First-principles data

Calculations on the etch step NF3(g) → F (on 1 Si) + NF2 (near the surface, with no covalent bond to it) (NF3 breaking its N-F bond) on clean Si–Co–Si-terminated CoSi2(111) (1.10 nm² supercell) with transition-state theory on RPBE//r2SCAN+rVV10 (remark: not checked against measurements; the path was followed in a higher electronic state) yield a common logarithm of the reaction frequency per free site in s⁻¹ at 25 °C, gas supplied at 1 Torr of -2.2, a common logarithm of the reaction frequency per free site in s⁻¹ at 250 °C, gas supplied at 1 Torr of 0.2 and a common logarithm of the reaction frequency per free site in s⁻¹ at 600 °C, gas supplied at 1 Torr of 1.7.
Calculations on amorphous-phase Ti20Si80 (prepared by the melt-quenching technique) with GGA-PBEsol (remark: a learned potential made the glass) yield a mass per unit volume of 3.49 g/cm^3.
Calculations on the gas-phase dissociative ionization e⁻ + ScEtCl2 → ScCl2⁺ + C2H5 + 2 e⁻ with r2SCAN-D4//ωB97X-D3(BJ) (remark: not checked against measurements) yield a 0 K thermochemical limit for the reaction of 9.75 eV.
With r2SCAN ΔSCF on r2SCAN+rVV10 geometries, we obtain for a C atom (bonded to 3 H and Al; one of 5 alike) of intact adsorbed Al2Me6 on OH-terminated α-cristobalite SiO2(101) bearing 4.9 single Si–OH groups per square nanometer (surface coverage 0.61 nm⁻²) (remark: its lab check passed, but had no case like this; partly dissociated, with a bond stretched by over 18%) a BE(C 1s) relative to E_vac of the surface prior to adsorption (single-line experimental calibration) of 288.71 eV.